DFT results

Crystal & Space group & Case & Method & Remark & Highest Γ-point phonon frequency [1/cm] \\
\hline
Ir3Rh & Pm-3m & - & PET-OMat-S (machine-learned potential) & without LO-TO splitting & 199 \\
FeSi-type PdAl & - & (001) biaxial strain, ε = +2% & hybrid DFT (HSE06) & without LO-TO splitting & 330 \\
KRhSe$_{2}$ & R$\bar{3}$m & - & hybrid DFT (HSE06) & without LO-TO splitting & 248 \\
Sr$_{2}$CuO$_{2}$Br & R$\bar{3}$m & - & DFT (r2SCAN) & without LO-TO splitting & 646 \\